Calculated properties

Compound; Case; Method; Remark; top of the ALD temperature window over a 50 to 400 °C sweep [°C]
AB-type thermal ALD process for Ir on Ir(100) (A = Ir(C2H4)2(acac), B = NH3); doses: 10 Pa for 2 s then 100 Pa for 10 s, with 5 s purges, acac: acetylacetonate; a mean-field microkinetic model on rev-vdW-DF2 (worse than guessing on published processes); "this model missed its lab check; the precursor already loosens a ligand as it lands; the model has no sink for the precursor's carbon, so any that stays limits growth; no sign that the precursor is stable; saturation is unsure, as dense layers rebuild the surface; rests on which adsorbates are assumed to crowd each other; the precursor may go on decomposing, so the real window may end far lower; the film may be impure"; 400